Formula & Symmetry & Case & Functional & Remark & Result \\
\hline
4H-SiC & - & O_C-V_C associate, on a hexagonal C lattice site and a quasi-cubic C lattice site, respectively, total spin moment 1 μB in the +3 charge state and 0 μB in the +2 charge state & HSE06 & one charge is never the lowest (negative U); the pair isn't bound at some charges; such energies were too low in their lab check & classical (Franck-Condon) emission energy for radiative electron capture at charge +3 2.30 eV; vertical excitation energy from the VBM to the defect level, initial charge state +3 0.84 eV \\
monoclinic HfO2 & P21/c, monoclinic & Sr_Hf-V_O associate, 3-coordinate O site, mean O–Hf bond length 2.08 Å, spin-only moments 1 μB (charge -1) and 0 μB (charge -2) & DD-r2SCAN & the host also self-traps holes; such values missed their lab check & vertical emission energy for recombination of a valence band hole with the defect in charge state -2 4.44 eV; vertical excitation energy from the VBM to the defect level, initial charge state -1 6.44 eV \\
monoclinic ZrO2 & - & As_Zr, overall spin moment 1 μB when the defect charge is -2, 0 μB when it is -3 & r2SCAN & one charge is never the lowest (negative U); the same atoms are lower as another defect; the host also self-traps holes; such energies were too low in their lab check & vertical emission energy for recombination of a valence band hole with the defect in charge state -3 2.99 eV \\